| Crystal | Symmetry | Case | Method | Remark | Result | observed |
|---|---|---|---|---|---|---|
| GeSb2Se4 | - | arsenic at the selenium position (site 4 of 4) in a sheet, 1 out of 16 | rev-vdW-DF2 | - | lattice constant a 3.967 Å; height between the outermost atoms 10.64 Å; mean distance from the doped site to its 3 nearest neighbours 2.735 Å; change in area per atom -1.046 % | - |
| MgSnO3 | - | thin (0001)-oriented layer, thickness ≈ 10 Å, Ca substituted for the outermost Mg | GGA-PBE | - | mean distance to the nearest neighbour 2.059 Å; height between the outermost atoms 8.678 Å; distance from a replaced site to the nearest atom of the rest of the film 2.144 Å | - |
| B1 InN | - | phosphorus at the nitrogen position, 1 out of 16 | DFT-LDA | - | density of states within about 0.4 eV of the Fermi level 0.076 states/eV per atom | - |
| MgTiNi2Bi2 | R3m, no. 160 | - | GGA-PBEsol | without LO-TO splitting | top optical phonon 257 cm-1 | - |
| AlBN2 | Cm, no. 8 | neutral boron self-interstitial, 32 atoms per supercell | HSE06@PBE | - | calculated widest gap near the Fermi level 1.980 eV; calculated gap between filled and empty levels 0.937 eV; net spin moment of the cell 0.999 μB; largest spin moment on one atom 0.088 μB | - |
| (0001)-oriented corundum-type In2O3 surface | - | d_slab = 9.8 Å | GGA-PBE | - | surface energy 1.0 J/m2 | - |
| (110)-oriented InSb surface | - | d_slab = 14.1 Å | GGA-PBE | - | ionization energy 4.5 eV | ionisation energy = 4.77 eV (single crystal, (110) face, 300 K, p-type, 5e14 cm-3, photoelectric emission) |
| ordered W0.5Mo0.5Se2 | Pmmn, no. 59 | bismuth at the selenium position (next to 2 Mo and 1 W), 6.25% Bi doping | rev-vdW-DF2 | doubtful: the moment doesn't fit the electron count, so bands are partly filled on this k-mesh | net spin moment of the cell 0.727 μB; largest spin moment on one atom 0.094 μB | - |